With MGGAC, we obtain for CdNa2GeSe4 in I-42m a hole conductivity effective mass (directional harmonic mean) of 1.052 mₑ.
With PBEsol, we obtain for magnesium gallium selenide (MgGa2Se4) in I-42m (remark: doubtful) a hole conductivity effective mass (directional harmonic mean) of 0.327 mₑ.
Calculations on AlCdAsO in Pca2_1 with PBEsol yield a hole conductivity effective mass (directional harmonic mean) of 0.551 mₑ, a polycrystalline shear modulus in the Voigt-Reuss-Hill approximation of 24.68 GPa, a VRH Young's modulus of 66.86 GPa, a frequency of the highest optical mode at Γ in the computed cell of 662.1 cm^-1, a ν_VRH of 0.355 and a longitudinal wave velocity of the polycrystalline aggregate of 4.626 km s⁻¹.
With PBEsol, we obtain for Ba2HfOS3 in Immm a hole conductivity effective mass (directional harmonic mean) of 0.597 mₑ, a polycrystalline shear modulus in the Voigt-Reuss-Hill approximation of 38.58 GPa, a VRH Young's modulus of 99.15 GPa, a ν_VRH of 0.285 and a longitudinal wave velocity of the polycrystalline aggregate of 4.730 km s⁻¹.
Calculations on SnNaAs in P3m1 with LDA (remark: doubtful: the gap is so narrow that the bands may be inverted) yield a hole conductivity effective mass (directional harmonic mean) of 0.390 mₑ.
With PBEsol+U, we obtain for gallium niobate (GaNbO4) in Cmcm a hole conductivity effective mass (directional harmonic mean) of 1.358 mₑ.
Calculations on GaIn3ScN5 in R3m with mTASK yield a hole conductivity effective mass (directional harmonic mean) of 0.543 mₑ.
With WC, we obtain for Be2Mg2Se3S in Cm a hole conductivity effective mass (directional harmonic mean) of 0.498 mₑ.